Q: What does r2SCAN+U give for VTiZrO$_{6}$ [No. 13]?
A: The formation energy is -3.20 eV/atom.

Q: What does LDA give for the (11-20) surface of FeRh3Bi12 [R-3] (no spin)?
A: The surface energy is 0.85 J/m2.

Q: What does r2SCAN+rVV10 give for ordered NiSb$_{0.5}$P$_{0.5}$ [No. 11]?
A: The volume is 14.9 Å³/atom.

Q: What does r2SCAN+rVV10 give for the Mn$_{2}$YLaAs$_{2}$Te$_{2}$(1 0 3) surface [No. 25] (remark: may be polar)?
A: The surface energy is 1.06 J/m2.

Task: estimate the r2SCAN+rVV10 result for the HgCaPoTe(1 0 2) surface [No. 47].
Answer: surface energy 0.46 J/m2

Q: What does r2SCAN+rVV10 give for LaRuBeZn [Pmma]?
A: The net magnetic moment is 0.00 μB/atom.

Q: What does r2SCAN give for Ba2Pd6InB [Fm-3m]?
A: The formation energy is -0.43 eV/atom.

Q: What does r2SCAN+rVV10 give for Rb$_{2}$NH$_{2}$Cl [No. 57]?
A: The density is 3.15 g/cm³, the energy above competing phases is -1 meV/atom and the cohesive energy is 3.13 eV/atom.